reaction SiHCl3* → SiHCl2* + Cl* on Ni-terminated δ-Ni2Si(100) (axes b < a < c) precovered with 5.7 Cl per nm², 1.05 nm² surface supercell
functional: harmonic transition-state theory on RPBE//rev-vdW-DF2
remark: the layer rearranges into a higher form than its reference, and a lower one may exist; the barrier may be too high, as the path starts above the reactants' lowest state
base-10 logarithm of the per-site reverse rate constant in s⁻¹ at 300 °C and unit coverages: 2.3

the reaction CH3CH2I* → CH3CHI* + H* on Rh(111) precovered with 1.9 acac per nm², 1.57 nm² cell, acac: acetylacetonate
functional: harmonic transition-state theory on RPBE//rev-vdW-DF2
base-10 logarithm of the per-site reverse rate constant in s⁻¹ at 300 °C and unit coverages: 6.2

reaction AlH2(dmap)* → AlH(dmap)* + H* on Al/Cu-terminated θ-CuAl2(101), dmap: 1-dimethylamino-2-propoxide
functional: harmonic transition-state theory on r2SCAN+rVV10//rev-vdW-DF2
remark: the same calculation in rev-vdW-DF2 missed its lab check on barriers; the path may not begin at the reactant's pose
base-10 logarithm of the per-site reverse rate constant in s⁻¹ at 300 °C and unit coverages: 6.7
log10 of the probability of reaction per surface impingement from the gas at 300 °C: 0.0

SiH2I2* → SiH2I* + I* step on Si-terminated NbSi2(10-12) at a N(CH3)2 precoverage of 3.9 nm⁻², 1.53 nm² surface supercell
functional: harmonic transition-state theory on optB88-vdW//rev-vdW-DF2
remark: the same calculation in rev-vdW-DF2 missed its lab check on clean surfaces' barriers; the layer rearranges into a higher form than its reference, and a lower one may exist; only an estimate, as no saddle converged
base-10 logarithm of the per-site reverse rate constant in s⁻¹ at 300 °C and unit coverages: -1.9

CH3CH2I* → CH2CH2I* + H* on Mo(110) precovered with 1.8 CH2CHCHCH2/nm², 1.12 nm² surface supercell
functional: harmonic transition-state theory on rev-vdW-DF2
remark: this method missed its lab check on clean surfaces' barriers; an adsorbed state may be short-lived; the layer has a lower arrangement that the search missed; the saddle is mainly another motion than the bond's breaking; further bonds break past the saddle
base-10 logarithm of the per-site reverse rate constant in s⁻¹ at 300 °C and unit coverages: 7.1

elementary step H2* → 2H* on Ir(211) with an O precoverage of 9.1 × 10¹⁴ atoms/cm², 1.09 nm² surface supercell
functional: harmonic transition-state theory on optB88-vdW//rev-vdW-DF2
remark: the same calculation in rev-vdW-DF2 missed its lab check on clean surfaces' barriers; the layer rearranges into a lower form than its reference; the layer has a lower arrangement that the search missed; the search may have missed a lower arrangement of the layer; the saddle is mainly another motion than the bond's breaking
base-10 logarithm of the per-site reverse rate constant in s⁻¹ at 300 °C and unit coverages: 8.8

W(110): I2* → 2 I*
functional: harmonic transition-state theory on rev-vdW-DF2
remark: this method missed its lab check on barriers; no saddle, as the path falls straight to the products; a reactant or product has no intact minimum
base-10 logarithm of the per-site reverse rate constant in s⁻¹ at 300 °C and unit coverages: -11.3

Ti(CH3)Cl3* + SiCl3* → Ti(CH3)Cl2* + SiCl4* on Si-terminated C49-phase TiSi2(021), indexed in the a < c < b setting
functional: harmonic transition-state theory on RPBE//rev-vdW-DF2
remark: the surface itself rearranges; the path may rise further; only an estimate, as no saddle converged; further bonds break past the saddle
base-10 logarithm of the per-site reverse rate constant in s⁻¹ at 300 °C and unit coverages: 11.8